r²SCAN run on GaB4N5 (R3m) finished: reciprocal of the direction-averaged inverse hole effective mass = 0.883 m0